Calculated properties

[HSE12s] Ta3Mo3Ge2Si (P-62m): calculated electronic band gap = 0.0 eV
[DFT-PBEsol] In4GaP4Sb (Imm2), at 4.5 GPa (remark: without LO-TO splitting): top zone-centre optical mode = 348 1/cm
[PBEsol+DMFT] TiSiTa2C4 (P2/m): max. long-lived d moment (PM state) = 0.000 μB, instantaneous d-shell moment (maximum over sites) = 1.488 μB, quasiparticle mass enhancement = 1.020
[PET-OMAD-S (machine-learned potential)] In2GaAlAs4 (P3m1), on the lattice of In2GaAlP4: softest optical mode frequency at q = 0 (negative if unstable) = 19.27 1/cm
[hybrid DFT (HSE06)] Hf2TiNi intermetallic (P4mm): calculated electronic band gap = 0.0 eV
[DFT (r2SCAN)] MoNiCuAl (F-43m): V/N = 13 Å^3/atom
[hybrid DFT (HSE06)] NiZnAl intermetallic (Pmmm): softest optical mode frequency at q = 0 (negative if unstable) = 124.8 1/cm
[DFT-PBEsol] Hf2MoAg (Fm-3m): density of states N(E) averaged over approximately EF ± 0.2 eV = 0.703 states/eV per atom, Fermi velocity averaged over the Fermi surface = 4.367 10⁵ m/s, polycrystalline shear modulus in the Voigt-Reuss-Hill approximation = 57.79 GPa, Hill Young's modulus EH = 154.7 GPa, single-crystal elastic constant C11 = 216.5 GPa, single-crystal elastic constant C12 = 130.4 GPa
[rev-vdW-DF2] Ni2CuTi intermetallic (I4/mmm): V/N = 12 Å^3/atom
[DFT (r2SCAN)] hafnium titanium carbide Hf2TiC3 (I4/mmm), lattice fixed to that of Hf2ZrC3: ρ0λ along c = 26.18 10⁻¹⁶ Ω m²
[DFT (LDA)] Cu2CdGeTe4 (I-42m): V/N = 28 Å^3/atom
[DFT-PBEsol] Hf3Rh intermetallic (Fm-3m) (remark: doubtful: two programs disagree under PBEsol): EPC constant λ = 0.964
[DFT-PBEsol] Sc6ZnHg2Al3 intermetallic (Cmmm): formation energy per atom = -0.5 eV atom⁻¹
[BEEF-vdW] ScPd2 intermetallic (Fddd): density of states N(E) averaged over approximately EF ± 0.2 eV = 0.496 states/eV per atom
[hybrid DFT (HSE06)] V3CN2 (Immm) (remark: doubtful: it includes the strain energy of another functional's geometry): formation energy per atom = -0.9 eV atom⁻¹
[DFT (r2SCAN)] Nb2Pd3 (Immm), +3% uniaxial strain along [010]: lattice parameter along the a axis = 2.765 Å, length of lattice vector b = 4.117 Å, cell parameter along the c axis = 14.02 Å, calculated density = 10.51 g/cc, mean distance to the closest neighbouring atom = 2.735 Å, minimum first-shell distance around Nb = 2.727 Å
[r2SCAN+rVV10] Ba4PBiO (I4mm): V/N = 35 Å^3/atom
[DFT (LDA)] V3Co2Ir intermetallic (C2/m): density of states N(E) averaged over approximately EF ± 0.4 eV = 1.171 states/eV per atom
[revTPSS] Y2ScZrP4 (P2/m): calculated electronic band gap = 0.0 eV
[WC] calcium trisulfide (CaS3) (Aea2): formation energy per atom = -1.0 eV atom⁻¹
[hybrid DFT (HSE06)] magnesium zinc selenide MgZn4Se5 (I-4m2): calculated electronic band gap = 2.6 eV
[DFT-PBEsol] SrCuSi3 (I4mm): softest optical mode frequency at q = 0 (negative if unstable) = 127.8 1/cm, ab-plane electron-phonon resistivity at 300 K = 10.12 micro-ohm cm, e-ph resistivity at 300 K (I ∥ c) = 51.07 micro-ohm cm, EPC constant λ = 0.338, mean free path le of conduction electrons at 300 K = 14.02 nm
[MACE-MPA-0 (machine-learned potential)] Ca2AuCu intermetallic (P4/mmm): softest optical mode frequency at q = 0 (negative if unstable) = 35.94 1/cm
[DFT (r2SCAN)] lithium thallium bromide Li3Tl2Br5 (C2/m), biaxially strained by +1% in the (001) plane: distance from Br to its farthest first-shell neighbor = 2.871 Å, out-of-plane strain ε⊥ for the (001) orientation = -0.859 %